Computed values

At the r2SCAN meta-GGA level, a pair made of a N self-interstitial and an In atom occupying a Ga lattice site (N(i)–In(Ga)) in gallium(III) nitride (net magnetization 1 μB (q = +2), 2 μB (q = +1)) (remark: the pair isn't bound at some charges; one charge would lose its carrier to a band) shows a mass-weighted displacement ΔQ between charge states +2 and +1 of 1.99 amu^½ Å and a max. atomic displacement, +2/+1 of 0.14 Å.
At the r2SCAN on r2SCAN+rVV10 geometries level, a free-standing (001) slab of polar orthorhombic (Pca21) Hf0.5Zr0.5O2 with 6 cation layers (polar axis c, Hf and Zr in alternate planes, 1×2 cell, with 2 × (OH⁻ added on the positive face and H⁺ added on the negative face), doped with 1 Ce for Hf per 53 Å² cell, dopants in the outermost cation layer at the polarization's negative face) (remark: the same calculation in r2SCAN+rVV10 missed its lab check) shows a segregation energy per Ce atom from the film center, negative if favored of -0.970 eV per Ce.
According to HSE06 on r2SCAN geometries, a Ga atom (bonded to 4 O; 2.38 Å from the defect) at an O vacancy holding two H (charge +2; as one H on metal and a hydroxyl; the missing O was bonded to 3 Ga; nearest metals Ga at 1.9 Å, Ga at 2.3 Å, Ga at 2.5 Å, Ga at 2.7 Å and Ga at 2.9 Å) in non-crystalline Ga2O3 (remark: such values missed their lab check; a learned potential made the glass) has a C_Q(⁷¹Ga) of 27.7 MHz.
At the r2SCAN+rVV10 level, a zero-bias junction of w-Ga0.67Sc0.33N(0001) with N-terminated VN(111) on both sides (8-cation-layer film, minority cations ordered in zigzag chains, rocksalt VN electrodes strained to the film lattice, monodomain with sharp interfaces, at the contact where P points toward the electrode) (remark: not checked against measurements; an electrode reconstructed) shows an out-of-plane separation Δz between the film's outermost cations and the electrode's terminating plane of 1.99 Å, a buckling of the first electrode layer of 0.08 Å, a net Bader charge on the half of the electrode adjacent to the interface of -4.92 e/nm², an average net Bader charge of the outermost N in the film of -1.63 e and a furthest extent of the film's nitrogen beyond its last cation layer towards the electrode of -0.61 Å.
At the r2SCAN+rVV10 level, an As dangling bond (back-bonded to two Ga and one Al) near the Al2O3/As-terminated GaAs(001) interface (1.0 Å into the GaAs from interface 2, the lower As-terminated (001) face of GaAs against Al2O3, total charge 0, reaction: As-H + H′2 → As-H′ + HH′) (remark: one path at one site in one model; not checked against measurements) shows an E_rel of the initial state (ref. charge-neutral passivated site alone and free H2) of 0.21 eV, an energy of the activated complex (ref. charge-neutral passivated site alone and free H2) of 1.78 eV and a product-state energy referenced to the isolated neutral passivated defect and gaseous H2 of 0.04 eV.
According to r2SCAN meta-GGA, La on Hf's site next to interstitial H in HfZrO4 (Pc) (polar orthorhombic phase, Hf and Zr in alternate (001) planes, charge 0) (remark: such values missed their lab check, which had only other elements) has an initial-state chemical shift of the zirconium 3d binding energy for one atom 2.7 Å from the centre of the defect, referenced to the perfect lattice of -0.02 eV, an initial-state chemical shift of the hafnium 4f binding energy for one atom 3.0 Å from the centre of the defect, referenced to the perfect lattice of 0.09 eV, an initial-state chemical shift of the zirconium 3d binding energy for one atom 3.8 Å from the centre of the defect, referenced to the perfect lattice of -0.18 eV and an initial-state chemical shift of the hafnium 4f binding energy for one atom 4.1 Å from the centre of the defect, referenced to the perfect lattice of -0.04 eV.
According to r2SCAN on HSE06 geometries, N on O's site next to a vacancy of La in hexagonal La2O3 (P-3m1) (charge -3, spin 1/2, on the O site with 6 La at a mean 2.73 Å, about C1 symmetry, nucleus: La with 6 O at 2.37 to 2.78 Å and 1 N at 2.42 Å, 2.42 Å from the atom with the most spin) (remark: the isotropic part lacks core polarization) has an A_iso(¹³⁹La) of 296 MHz and an anisotropic ¹³⁹La hyperfine coupling constant b (A∥ = a + 2b) of 67.8 MHz.
According to r2SCAN+rVV10, the etch step (*N)3Si(NH2) + HF(g) → (*N)2SiF(NH2) + *NH (HF breaking the Si-N back bond) on β-Si3N4(10-10) with 4.5 NH2 and 4.5 NH per nm² (1.32 nm² cell) has a calculated electronic gap of the starting thin slab model, counting surface states of 4.13 eV, a calculated thin-slab energy gap at the reaction saddle point, taking surface states into account of 4.17 eV and a calculated electronic gap of the thin slab model with surface-bound products, counting surface states of 4.23 eV.
According to RPBE, Ge at the Σ5 (001) twist grain boundary in fcc Cu (one solute per 0.64 nm² of boundary area) (remark: only its sign in r2SCAN was checked against measurements) has a Rice-Wang change in work of separation per solute atom, solute at its most stable site on either fracture surface (negative if embrittling) of -0.33 eV.
According to HSE06 hybrid DFT, interstitial H near the interface of Al2SiO5 on GaN(0001) (1.8 Å into the amorphous Al2SiO5 from interface 1, the Ga face, (0001), of GaN against Al2SiO5, bonded to 1 O at charge +1, bonded to 1 Si at charge -1, Fermi level at the VBM of GaN, against H2 molecules) (remark: one site in one model; its depth differs with its charge; not checked against measurements) has a defect formation energy E_f for q = +1 of -2.65 eV.
According to ωB97M-V/C-PCM//B3LYP-D4, the breaking of the Y-O bond in a cluster model of Y2O3, YF2(H2O)-OY(OH)2(H2O), on reaction with HCl in the aqueous phase (alternative to the lowest reaction path found, bond from metal to entering group formed first, 3 extra explicit waters, c(etchant) = 1 mol/L, etchant fragments already together) (remark: this method missed its lab check; the metal has fewer neighbors than in many solids, so may react far more easily than its film; the metal may hold too few waters; ωB97M-V's barriers on metals are below measured ones; forms with a further bridge, which can be much lower, were left out) has an activation free energy at 25 °C (largest rise from the reactants or any earlier minimum) of 92.8 kJ mol⁻¹.
At the harmonic transition-state theory on rev-vdW-DF2 level, the reaction PtF2* + H* → PtF* + HF* on the Pt(111) surface (remark: this method missed its lab check on barriers; the path may rise further; only an estimate, as no saddle converged) shows a log10 of the forward reaction rate per site in s⁻¹ at unit coverages and 200 °C of 11.0, a log10 of the forward reaction rate per site in s⁻¹ at unit coverages and 300 °C of 11.4, a log10 of the forward reaction rate per site in s⁻¹ at unit coverages and 400 °C of 11.7 and a log10 of the reverse rate coefficient in s⁻¹ per surface site at 300 °C, for unit coverages of the reacting species of 4.7.
According to r2SCAN meta-GGA, an O atom (bonded to 3 In at 2.07 to 2.08 Å) in amorphous In-Ga-Zn oxide (In:Ga:Zn = 3:1:1) (defect-free, quenched sample 7) (remark: such values missed their lab check; a learned potential made the glass) has a C_Q(¹⁷O) of 5.63 MHz and an electric field gradient asymmetry parameter of 0.34.
At the r2SCAN on HSE06 geometries level, Cr on Zr's site in monoclinic ZrO2 (P21/c) (charge -2, spin 2, about C1 symmetry, nucleus: O with 3 Zr at 2.06 to 2.18 Å, 2.8 Å from the atom with the most spin) (remark: in a test radical the isotropic part was over 25% off the all-electron value) shows an a_iso(¹⁷O) of -4.49 MHz and a ¹⁷O anisotropic hfi parameter (A∥ − a)/2 of -0.90 MHz.
At the r2SCAN+rVV10//rev-vdW-DF2 level, the reaction Ru(Me-amd)2(CO)2* → Ru(CH3NC(CH3)NCH2)(Me-amd)(CO)2* + H* on Ru(0001) precovered with 15.7 Zn per nm² (1.59 nm² cell, Me-amd: N,N'-dimethylacetamidinate) (remark: the same calculation in rev-vdW-DF2 missed its lab check on clean surfaces' barriers; the clean surface was searched harder than the layer; it binds differently on the clean surface) shows a ΔE_a,app (covered − clean), with gas-phase reference states of 5.59 eV.
According to binary-encounter-Bethe (BEB) theory on G0W0 levels//ωB97X-D3(BJ), gaseous Al(PH3) (name: (phosphine)aluminium) (remark: not checked against measurements) has an electron ionization (EI) cross-section peak energy of 45 eV.
At the PBEsol on rescaled r2SCAN geometries level, interstitial F (F(i)) in cubic hafnium monocarbide (Fm-3m) (F kicks out one C and occupies its site, HF and H2 partial pressures of 1 bar each, neglecting compound formation) (remark: not checked against measurements) shows a log10 of the equilibrium concentration of dissolved F in atoms per host atom at 100 °C of -44.6, a log10 of the equilibrium concentration of dissolved F in atoms per host atom at 400 °C of -26.2 and a log10 of the equilibrium concentration of dissolved F in atoms per host atom at 800 °C of -17.6.
At the r2SCAN meta-GGA level, a free-standing 1.11 nm thick (110) film of TaC (Fm-3m) (7 atomic layers) (remark: not checked against measurements) shows an excess energy with respect to bulk at 0 K of 0.427 eV/atom and a surface excess energy based on nominal area at 0 K of 3.39 J m⁻².
At the r2SCAN meta-GGA level, an O atom (bonded to 2 In, 1 Ga and 1 Zn; 3.24 Å from the defect) at an O vacancy (charge 0; the missing O was bonded to 1 In and 2 Ga; nearest metals Ga at 1.5 Å, Ga at 1.7 Å, In at 2.7 Å, Ga at 3.3 Å and Zn at 3.6 Å) in amorphous indium gallium zinc oxide with an atomic ratio of In:Ga:Zn = 3:2:1 (remark: not checked against measurements; a learned potential made the glass; with the core hole its sign may differ) shows an O 1s BE shift (initial state only) vs. mean O BE of the defect-free film of -0.18 eV and an O 1s binding energy shift without final-state effects, relative to the same atom in the absence of the defect of -0.14 eV.
According to HSE06 on r2SCAN+rVV10 geometries, gadolinium replacing hafnium paired with a vacancy of oxygen at the 180-degree domain wall on (100) in polar orthorhombic (Pca21) Hf0.5Zr0.5O2 (tetragonal-reversing, in-register wall, planar cation ordering alternating along c, q=+1, defect at (0, 0, 0) and (0.25, -0.25, 0.25) in non-polar parent coordinates, O(3-fold) site, wall area per defect 51 Å², cross-plane O path for wall motion) (remark: not checked against measurements) has a domain-wall propagation barrier in the absence of the defect, at equal wall area of 0.106 eV.
According to RPBE//rev-vdW-DF2, SiH3Cl* → SiH3* + Cl* on Si-terminated Mo3Si(110) with 8.9 Si/nm² preadsorbed (cell cross-section 1.35 nm^2) has a reverse reaction barrier with respect to separately adsorbed products of 1.48 eV and a saddle-point energy with respect to the gaseous reactant of 0.79 eV.
According to DD-r2SCAN, a pair made of an O monovacancy and a Ba atom occupying a Hf lattice site (VO–BaHf) in monoclinic hafnia (O site with Hf coordination number 3 and average bond distance 2.08 Å, supercell moment 1 μB for charge -1, 0 μB for charge -2) (remark: such values missed their lab check) has a reorganization energy in charge state -1, from the optimized geometry of charge state -2 of 0.99 eV, an electron–phonon coupling strength (Huang–Rhys factor) in charge state -1, from the geometry of charge state -2 of 30, an effective mode energy in charge state -1, one-dimensional -1/-2 configuration coordinate of 26 meV, a reorganization energy in charge state -2, from the optimized geometry of charge state -1 of 0.90 eV, an electron–phonon coupling strength (Huang–Rhys factor) in charge state -2, from the geometry of charge state -1 of 29 and an effective mode energy in charge state -2, one-dimensional -1/-2 configuration coordinate of 24 meV.
At the B3LYP-D4/C-PCM level, the second transition state for cleavage of the Ge–Si bond in the SiGe cluster model GeH2(OH)-SiH3 by NH2O⁻ in water (3 further explicit waters, etchant at 1 mol/L, associative path; at this point: Ge-Si breaks) shows a Ge–Si(leaving group) distance of 3.411 Å and an abs(ν_imag) of 49 1/cm.
At the LDA on r2SCAN+rVV10 geometries level, a ferroelectric o-phase (Pca21) Hf0.5Zr0.5O2 (001) layer between two grounded W (110) contacts (single-domain ordered alloy film of 8 cation planes, atomically sharp contacts to bcc tungsten strained to match it, P with respect to cubic fluorite, 1/2 additional hydrogen per outermost cation at the upper contact, polarized toward that contact) (remark: not checked against measurements) shows an electric field in the film perpendicular to the interfaces (positive in the polarisation direction) of 1.7 MV/cm.
According to B2GP-PLYP-D3(BJ)//ωB97X-D3(BJ), gaseous CoCp(CO)(NMe3)⁺ (doublet, cation of: carbonyl(cyclopentadienyl)(trimethylamine)cobalt) (remark: spin-contaminated) has a quartet–doublet electronic energy gap (E_Q − E_D) of 0.65 eV.
At the r2SCAN meta-GGA level, a Zn atom (bonded to 4 O; to 5 O without the defect; 3.13 Å from the defect) at interstitial H (charge +1; as a hydroxyl; nearest metals Ga at 2.4 Å, Zn at 2.6 Å, Zn at 2.6 Å, Ga at 2.8 Å and Zn at 3.1 Å) in amorphous indium gallium zinc oxide with an atomic ratio of In:Ga:Zn = 1:3:6 (remark: not checked against measurements; a learned potential made the glass; without the cell's charged background, about 0.2 eV higher per unit of positive charge; with the core hole its sign may differ) shows a Zn 1s BE shift (initial state only) vs. mean Zn BE of the defect-free film of 0.32 eV and a Zn 1s binding energy shift without final-state effects, relative to the same atom in the absence of the defect of 0.21 eV.
At the r2SCAN meta-GGA level, an In atom (bonded to 6 O; 3.97 Å from the defect) at an O vacancy with one H 4.2 Å away (charge -1; as H on metal; the missing O was bonded to 2 In and 2 Ga; the metals nearest to the vacant site are In at 1.6 Å, Zn at 1.8 Å, Ga at 1.9 Å, Ga at 3.1 Å and Ga at 3.6 Å) in amorphous indium gallium zinc oxide with an atomic ratio of In:Ga:Zn = 2:3:1 (remark: not checked against measurements; a learned potential made the glass; it may ionize in a larger cell; metals trap two of the electrons, and in HSE06 such forms are almost never as stable as charge +1; without the cell's charged background, about 0.2 eV higher per unit of positive charge; with the core hole its sign may differ) shows an In 1s BE shift (initial state only) vs. mean In BE of the defect-free film of -0.17 eV and an In 1s binding energy shift without final-state effects, relative to the same atom in the absence of the defect of -0.08 eV.
At the r2SCAN+rVV10 with HSE06 band edges level, interstitial Ar (Ar(i)) in antimonselite (antimony triselenide) (remark: the carriers may be the host's own; a lower state may be missing; a further charge may be stable) shows a lowest stable defect charge state of 0.00 e.
At the r2SCAN meta-GGA level, Bi at the Mo(110)/TiN(111) coincidence interface with N-terminated TiN (one impurity atom per 0.98 nm², near-coincidence match of 14:13 surface cells, in-plane rotation 0.8°, misfit accommodated by straining TiN 0.2% and -2.7%) (remark: not checked against measurements; an idealized interface, with no sites tried inside the TiN) shows a ΔE_seg for the most stable segregation site, bulk Mo substitutional reference (negative = attractive) of -0.61 eV.
According to DD-r2SCAN, a pair made of substitutional Sb and substitutional P (SbGe–PGe) in germanium (net magnetization 0 μB (q = +2), 1 μB (q = +1)) (remark: one charge is never the lowest (negative U); the pair isn't bound at some charges; from an extrapolated curve; such values missed their lab check) has a reorganization energy in charge state +1, from the optimized geometry of charge state +2 of 0.20 eV and an electron–phonon coupling strength (Huang–Rhys factor) in charge state +1, from the geometry of charge state +2 of 14.
According to DFT-LDA, Pca2₁ HfO2 with 6.25% La on cation sites, compensated by vacancies on 1.56% of O sites (uniform switching through the tetragonal structure, (111) film, ε_biax = -1%, one quasirandom Hf30La2O63 cell) (remark: the same calculation in r2SCAN+rVV10 missed its lab check; the tetragonal structure is distorted; real films switch at far lower fields) has an intrinsic coercive field from max. dE/dP along the path, forward switching of 12.5 MV/cm and a backward intrinsic coercive field (maximum-slope estimate from the switching path) of 11.1 MV/cm.
At the HSE06 hybrid DFT level, a Bi atom occupying a Hf lattice site (BiHf) in hafnon (hafnium orthosilicate) (charge 0, spin 1/2, about D2d symmetry, nucleus: Hf with 8 O at 2.09 to 2.26 Å, 6.6 Å from the atom with the most spin, mean of 4 alike) (remark: the isotropic part lacks core polarization) shows a ¹⁷⁷Hf isotropic hyperfine parameter a_iso of 3.50 MHz and a dipolar ¹⁷⁷Hf hyperfine coupling constant T (A∥ = a_iso + 2T) of 0.33 MHz.